Simulation summary

interstitial N in a stack of amorphous Al2O3 between Ru(0001) electrodes, 1.1 Å from the electrode's outer plane at interface 1, 10.5×10¹³ per cm² by DFT-r2SCAN (remark: one site in one model; not checked against measurements) → E^f at E_F of the metal electrode, vs. N2 molecules -1.03 eV
wurtzite-phase Al0.75Y0.25N (0001) layer between two grounded Nb-terminated NbN (111) contacts, t = 8 cation layers, cation-ordered alloy (minority species in zigzag chains), NbN (B1) strained to lattice-match the film, abrupt monodomain model, P directed away from this interface by r2SCAN+rVV10 (remark: not checked against measurements; the electrode is strained by up to 7.4%; an electrode reconstructed) → areal density of Y(film)–Nb(electrode) contacts 8.1 per nm², d_min(Y_film–Nb_electrode) 3.20 angstrom, mean interfacial bond length between film Y and electrode Nb 3.26 angstrom
Ti2Rh (space group I4/mmm), single-crystalline, (101) top surface, in-plane current with I ⟂ [010], specularity parameter p = 0 at all surfaces by r2SCAN + a Boltzmann size-effect model (remark: not checked against measurements; its bulk resistivity comes from a calculation that missed its lab check) → resistivity at 295 K for a film thickness of 5 nm 41.1 μΩ cm, resistivity at 295 K for a film thickness of 10 nm 28.1 μΩ cm, resistivity at 295 K for a film thickness of 20 nm 21.1 μΩ cm
polar o-phase (Pca21) ZrO2 containing uncompensated O vacancies at a site concentration of 1.56%, Zr32O63 cell, film with (111) orientation at 0% equibiaxial strain by DFT (LDA) (remark: not checked against measurements) → cell parameter a 5.211 angstrom, lattice constant b 5.017 angstrom, unit-cell parameter c 5.021 angstrom
RuSi (space group Pm-3m), anti-site disordering, degree of long-range order η = 0.91, 1 for perfect order, 0 for a random alloy by DFT-PBEsol → closest Ru···Ru contact 2.44 angstrom, minimum interatomic distance r_min for Ru-Si pairs 2.25 angstrom, closest Si···Si contact 2.21 angstrom
initially bare AlN(10-10), after adsorbing 13.0 H per nm², reaction 1/2 H2(g) → H(surface), 0.93 nm² cell by RPBE//r2SCAN+rVV10 (remark: not checked against measurements) → average ΔE of reaction over the coverage range from zero to the present coverage -0.69 eV, avg. reaction energy, initial coverage 8.6 nm⁻², final coverage as stated -0.59 eV
the gas-phase dissociation TiCl3(NH3)⁺ → TiCl2(NH3)⁺ + Cl by ωB97M-V//ωB97X-D3(BJ) (remark: not checked against measurements; unsure, as CCSD(T) disagrees) → reaction energy for dissociation at 0 K 3.68 eV
AlH(CH3)F on the Al/Rh-terminated (110) surface of RhAl by RPBE//rev-vdW-DF2 (remark: the same calculation in rev-vdW-DF2 missed its lab check on binding energies) → harmonic Gibbs free energy of adsorption at 10 Pa and 200 °C -0.71 eV, harmonic Gibbs free energy of adsorption at 10 Pa and 300 °C -0.44 eV, harmonic Gibbs free energy of adsorption at 10 Pa and 400 °C -0.18 eV
amorphous InGaZnO4 of low density (5.53 g/cm³), In atom (bonded to 6 O; 3.82 Å from the defect) at an O vacancy (charge +2; the missing O was bonded to 1 In, 1 Ga and 1 Zn; nearest metals Zn at 2.4 Å, In at 2.5 Å, Ga at 2.7 Å, Zn at 3.0 Å and In at 3.2 Å) by LAK on r2SCAN geometries (remark: such values missed their lab check, which had only other elements; a learned potential made the glass) → C_Q(¹¹⁵In) -177 MHz
reaction ScCp2* + H* → Sc(Cp)* + CpH* on Al/Sc-terminated Al3Sc(111) by optB88-vdW//rev-vdW-DF2 (remark: this method puts whole depositions too far uphill) → ΔE_rxn (species adsorbed separately) 0.84 eV
amorphous HfO2 with 6.7 OH per nm², HfCl4 adsorbed on a full inhibitor layer of acetic acid (bound by AcOH + OH* → C2H3O2* + H2O; 6.7 per nm²), 1.19 nm² cell, gas at 10 Pa by transition-state theory on HSE06-D3(BJ)//r2SCAN+rVV10 (remark: not checked against measurements; one patch of a glass that a learned potential made; with estimated vibrations) → log10 of the equilibrium fractional coverage by the intact molecule at 250 °C, ignoring reactions -0.1
gas-phase ion-pair formation e⁻ + Mo(NtBu)2H → Mo(NtBu)2⁺ + H⁻ + e⁻ by ωB97M-V//ωB97X-D3(BJ) (remark: not checked against measurements) → thermodynamic threshold energy at 0 K 8.62 eV
gas-phase dissociation SiF3(NEtMe) → SiF2(NEtMe) + F by B2GP-PLYP-D3(BJ)//ωB97X-D3(BJ) (remark: not checked against measurements) → 0 K bond dissociation energy 6.92 eV
anatase-phase TiO2 with 4 Al substituted for Ti and 2 O atoms removed in a cell of 8 formula units, most stable of the configurations tested, unstressed, P1 space group, axes in the ideal anatase setting with a ≤ b by PBEsol on r2SCAN+rVV10 geometries (remark: not checked against measurements; the anatase cell is probably only metastable; the anatase cell is partly reconstructed) → mean Born dynamical charge of oxygen in the a direction -2.14 e, site-averaged b-axis Born effective charge of oxygen -2.13 e, mean O Born charge Z* parallel to the c axis -2.44 e
cyclic CCH2CH(O)CHCHCH adsorbed on the Mo(110) surface by RPBE//rev-vdW-DF2 (remark: the same calculation in rev-vdW-DF2 missed its lab check) → formation energy referenced to gas-phase H2O, CH4 and H2 6.58 eV
gas-phase electron-impact dissociative ionization Au(PH3) + e⁻ → Au⁺ + PH3 + 2e⁻ by r2SCAN-D4//ωB97X-D3(BJ) (remark: not checked against measurements) → thermodynamic threshold energy at 0 K 10.78 eV
the aqueous equilibrium [Fe(H2O)6]³⁺ + C2H2N3⁻ ⇌ [Fe(C2H3N3)(OH)(H2O)4]²⁺ + H2O, ligand, in any protonation state: 1,2,3-triazole by LC-ωPBE-D3(BJ)/SMD//B3LYP-D4 with no outer waters (remark: the same calculation in ωB97M-V/SMD missed its lab check; the method's mean absolute error on like measurements is 8.8 log units) → base-10 logarithm of the binding constant K at 25 °C 24.3
gaseous Te2, name: ditellurium by B2GP-PLYP-D3(BJ)//ωB97X-D3(BJ) (remark: the singlet is spin-contaminated, so the true gap is probably about twice this) → singlet–triplet electronic energy gap (E_S − E_T) 0.21 eV
amorphous SiO2 with 4.1 OH/nm², reaction RuCpEt(CO)2 → Ru(C5H5)Et(CO)* + CO (RuCpEt(CO)2 = dicarbonyl(cyclopentadienyl)(ethyl)ruthenium), A = 1.45 nm², P = 10 Pa by transition-state theory on r2SCAN+rVV10 (remark: this method missed its lab check on sticking probabilities; one patch of a glass that a learned potential made; the slab has a lower form; with estimated vibrations) → log10 of the frequency factor for reaction of the adsorbed molecule in s⁻¹ at 250 °C 14.4, log10[k(250 °C)/s⁻¹] for the adsorbed precursor state reacting -8.2
wurtzite ZnO with Mg on 25% of the cation sites, with the dopants filling whole columns along c, stress-free, Zn36Mg12O48 cell by r2SCAN+rVV10 (remark: not checked against measurements) → cell parameter a 3.235 angstrom, unit-cell parameter c 5.169 angstrom
Ti2AlN (space group P63/mmc), Si(Ti) center by PBEsol on r2SCAN geometries (remark: not checked against measurements) → solution energy of Si relative to bulk Si and bulk Ti 3.48 eV
amorphous multicomponent oxide with In, Ga and Zn cations in a mole ratio of 2:1:2, In atom (bonded to 5 O; 3.25 Å from the defect) at interstitial H (charge -1; as a hydroxyl; nearest metals Zn at 2.3 Å, Zn at 2.4 Å, In at 2.5 Å, In at 2.7 Å and In at 3.3 Å) by DFT-r2SCAN (remark: such values missed their lab check, which had only other elements; a learned potential made the glass; metals trap two of the electrons, and in HSE06 such forms are almost never as stable as charge +1; includes a lasting rearrangement of the glass) → C_Q(¹¹⁵In) -180 MHz, electric field gradient asymmetry parameter 0.81
bulk monoclinic (P21/c) ZrO2 by r2SCAN+rVV10 (remark: not checked against measurements) → volume per cation 35.06 Å³
the reaction Rh(acac)(CO)2* → Rh(CH3C(O)CHC(CH2)O)(CO)2* + H* on Si-terminated MnP-type RhSi(011) (axes b < a < c), acac: acetylacetonate by rev-vdW-DF2 (remark: this method missed its lab check) → intrinsic activation energy of the surface step, from the adsorbed reactant 0.38 eV, transition-state energy referenced to the vapor-phase reactant -2.54 eV
an O vacancy near the interface of SiO2 on Si0.75Ge0.25(110) strained to Si, 3.4 Å into the amorphous SiO2 from interface 2, at a site bonded to 2 Si, Fermi level at the VBM of Si0.75Ge0.25, against O2 molecules by DFT-r2SCAN (remark: one site in one model; not checked against measurements) → ΔE_f, charge state +2 6.58 eV, ΔE_f, charge state 0 5.33 eV
wurtzite GaN with 4.17% Mg and 4.17% Ti on the cation sublattice, fully relaxed, single Ga44Mg2Ti2N48 SQS by DFT-HSE06 (remark: not checked against measurements) → electromechanical coupling coefficient k_t² 1.9 %
gas-phase reaction Li(mmp) → Li + mmp, mmp: 1-methoxy-2-methyl-2-propoxo by ωB97M(2)//PBE0-D3(BJ) (remark: not checked against measurements) → reaction enthalpy for bond cleavage at 298 K 415.3 kJ/mol
TiN(111) with a complete O monolayer at the would-be N positions and 1/3 ML of H bound to O, N atom (in N2, which has no bond to the surface; bonded to N; accepting an H bond from O; one of 2 alike) of reacted N2O (split into N2 (with no bond to the surface) and O (on Ti)), adsorbed at a surface density of 1.08 × 10¹⁴ per cm² by r2SCAN on r2SCAN+rVV10 geometries (remark: an idealized termination; other products may be lower) → Bader atomic charge q(N) in the electronic ground state -0.25 e
rutile TiO2 with 2 Ge for Ti in 8 formula units, one quasi-random cell, stress-free, space group P1, the ideal rutile cell's axes a ≤ b by DFT-PBEsol (remark: not checked against measurements; functionals disagree on whether it's polar; undoped rutile TiO2 comes out much too soft; includes local shifts around the defects) → mean polar displacement Δ_Ti along a 0.004 angstrom, average polar displacement of Ti along b 0.016 angstrom, mean Ti polar displacement ⟨u_c⟩ 0.001 angstrom
rearranged OH-bearing amorphous Al2O3 surface at an adsorbed HCl coverage of 5.4 nm⁻², 1.11 nm^2 surface supercell by r2SCAN+rVV10 (remark: a rebuilt layer, which a real surface needn't reach; one patch of a glass that a learned potential made) → mean atoms-in-molecules (AIM) charge by Bader partitioning for added H with O coordination number 1 0.62 e, mean length of the H-O bonds formed by added H with O coordination number 1 0.984 angstrom
reaction Ni(Me-amd)* → Ni* + Me-amd* on Al/Ni-terminated NiAl(110) precovered with 12.8 Al per nm², 0.94 nm² cell, Me-amd: N,N'-dimethylacetamidinate by harmonic transition-state theory on r2SCAN+rVV10//rev-vdW-DF2 (remark: the same calculation in rev-vdW-DF2 missed its lab check on clean surfaces' barriers; the surface itself rearranges) → log10(k_f/s⁻¹) at 200 °C 10.8, log10(k_f/s⁻¹) at 300 °C 11.3, log10(k_f/s⁻¹) at 400 °C 11.7, log10(k_rev/s⁻¹) at 300 °C, per site at unit coverages 8.2
gaseous tetrachlorooxotungsten (WOCl4), Cl atom (bonded to W; one of 4 alike), molecule in vacuo by HSE06 ΔSCF on r2SCAN+rVV10 geometries (remark: its lab check passed, but lacked some of these elements) → Cl 2p3/2 XPS binding energy on the vacuum scale with single-line experimental calibration 206.05 eV, Cl 2p3/2 binding energy shift relative to Cl bonded to H in gas-phase HCl -1.34 eV